Calculated properties

We ran r2SCAN+rVV10 on the reaction O-H* + BCl3 → O-BCl2* + HCl (first ligand exchange) on amorphous SiO₂ with 4.1 OH groups per square nanometer (lateral cell area of 1.45 nm²) (remark: one patch of a glass that a learned potential made) and found that its ZPE contribution to the surface reaction barrier Ea, referenced to the adsorbed reactant is -0.04 eV, its zero-point energy correction to the transition-state energy relative to the separated reactants is -0.05 eV, its zero-point energy correction to the adsorption energy before reaction is 0.00 eV and its ΔZPE of reaction (separated reactants → separated products) is -0.11 eV. We ran r2SCAN+rVV10 on the reaction NH2* + aniline → NHPh* + NH3 (surface group's replacement) on GaN(101̄0) with NH₂ on every surface Ga and H on every surface N, one per atom (lateral cell area of 0.99 nm²) and found that its ZPE contribution to the surface reaction barrier Ea, referenced to the adsorbed reactant is 0.02 eV, its zero-point energy correction to the transition-state energy relative to the separated reactants is 0.04 eV, its zero-point energy correction to the adsorption energy before reaction is 0.01 eV and its ΔZPE of reaction (separated reactants → separated products) is -0.08 eV. When the reaction SiH3(g) + H* → SiH4(g) (abstraction by a radical) at a surface Ge atom next to Ge on H-covered Si(001)-2×1 (2.36 nm² cell) is calculated with r2SCAN+rVV10, the ZPE contribution to the surface reaction barrier Ea, referenced to the adsorbed reactant is -0.05 eV, the zero-point energy correction to the transition-state energy relative to the separated reactants is 0.00 eV, the zero-point energy correction to the adsorption energy before reaction is 0.05 eV and the ΔZPE of reaction (separated reactants → separated products) is 0.07 eV. We ran r2SCAN+rVV10 on the reaction AlCl2* → AlCl* + Cl* (decomposition of an adsorbed fragment; the group's Cl moves to a surface Si atom that is two bonds from its site, and its Al atom bonds to a surface Si atom that is three or more bonds from its site) at the two atoms of one dimer (Si-AlCl2 and Si-Cl) on otherwise unpassivated Si(001)-(2×1) (lateral cell area of 2.36 nm²) (remark: the saddle may be that of another motion; the surface rearranged as it relaxed) and found that its zero-point correction to the activation barrier (from an intermediate) is -0.01 eV. We ran r2SCAN+rVV10 on the reaction RuCp2 → C10H9Ru* + H* (dissociative adsorption) on Ir(111), with a quarter layer of O in fcc hollows (2×2) (lateral cell area of 1.02 nm²) (remark: the saddle covers only a later part of the step) and found that its ZPE correction to Ea (initial state of the path as reference) is -0.05 eV and its zero-point energy correction to the transition-state energy relative to the separated reactants is -0.16 eV. We ran r2SCAN+rVV10 on the ligand transfer F* + Hacac → acac* + HF, which hands acac to the added Zr atom (originally bonded to 6 F) on β-ZrF₄(100) carrying one extra ZrF₄ formula unit (A = 1.54 nm² per surface cell) (remark: the saddle may be that of another motion) and found that its zero-point energy contribution to the activation energy from the adsorbed state is -0.08 eV and its zero-point energy correction to the transition-state energy, relative to the separated reactants is -0.04 eV. When the etch step Cl2(g) → Cl (on 1 As) + Cl (on 1 Ga) (Cl2 breaking its Cl-Cl bond) on bare GaAs(110) (1.35 nm² cell) is calculated with r2SCAN+rVV10, the change in activation energy on including zero-point energy, with the barrier taken from the path's initial configuration is -0.01 eV, the zero-point energy correction to the transition-state energy, relative to the separated reactants is 0.00 eV and the ΔZPE of reaction (separated reactants → product) is 0.03 eV. We ran r2SCAN+rVV10 on the reaction MoCl4* → MoCl3* + Cl* (further dissociation; following MoCl5 → MoCl4* + Cl*; the grafted Mo is bonded to four W of the surface) on bare W(110) (1.13 nm² cell) and found that its ΔE_ZPE of activation is -0.01 eV.